Computed values

With LAK on r2SCAN geometries, we obtain for an In atom (bonded to 6 O; 3.47 Å from the defect) at interstitial H (charge -1; as a hydroxyl; nearest metals Ga at 2.2 Å, In at 2.6 Å, In at 2.6 Å, Zn at 2.9 Å and In at 3.4 Å) in non-crystalline InGaZnO4 formed by cooling at 270 kelvin per picosecond (remark: such values missed their lab check, which had only other elements; a learned potential made the glass; it may ionize in a larger cell; metals trap two of the electrons, and in HSE06 such forms are almost never as stable as charge +1; the sign means little, as η is near 1) a ¹¹⁵In NQCC (C_Q) of 194 MHz.
With PBEsol on HSE06 geometries, we obtain for interstitial Li in alpha-quartz SiO2 (P3221) (charge 0, spin 1/2, about C1 symmetry, nucleus: O with 2 Si at 1.62 to 1.71 Å, 1.71 Å from the atom with the most spin) (remark: this charge is never the stable one; its structure isn't quite that of the measured centre) a ¹⁷O hyperfine coupling (Axx + Ayy + Azz)/3 of -108 MHz, a ¹⁷O dipolar hyperfine coupling T (A∥ = a_iso + 2T) of -20.7 MHz, an electric quadrupole interaction constant eQV_zz/h of O-17 of -3.64 MHz and a Voronoi spin population of the atom of 0.138 electrons.
With transition-state theory on HSE06-D3(BJ)//r2SCAN+rVV10, we obtain for MoO2Cl2 adsorbed on a full inhibitor layer of bis(dimethylamino)dimethylsilane (bound by SiMe2(NMe2)2 + H* → SiC4H12N* + C2H7N; 1.8 per nm²), less one molecule per cell, on amorphous Al2O3 with 7.2 OH per nm² (1.11 nm² cell, gas at 10 Pa) (remark: not checked against measurements; one patch of a glass that a learned potential made; the slab has a lower form; with estimated vibrations) a log10(equilibrium coverage) of the molecularly adsorbed species at 400 °C, as a fraction of sites and with reactions neglected of -2.2.
Calculations on the vacancy-vacancy pair (v_{Ga}–v_{P}) in zinc-blende gallium monophosphide (charge -3, spin 1/2, about Cs symmetry, nucleus: Ga with 4 P at 2.35 to 2.37 Å, 3.95 Å from the atom with the most spin, mean of 2 alike) with PBEsol on HSE06 geometries yield a Voronoi spin population of the atom of 0.026 electrons.